Calculated properties

Q: What does HSE give for the Y_La–v_O complex in hexagonal lanthanum oxide (remark: shallow levels aren't counted)?
A: The max. stable charge state is 2 e and the most negative thermodynamically stable charge state is -2 e.

Q: What does r²SCAN give for the FeWP8 (11-20) surface in #163 (top layer P, then P and P)?
A: The E_vac − EF is 5.2 eV.

Q: What does r²SCAN give for InBF4 (indium(I) tetrafluoroborate) in #62?
A: The first-neighbor distance r(B–F) is 1.39 Å and the first-neighbor distance r(In–F) is 2.82 Å.

Q: What does r²SCAN give for the CrScC2 (0001) surface in #194 (top layer a half-occupied layer of Sc, then C)?
A: The E_vac − EF is 3.4 eV.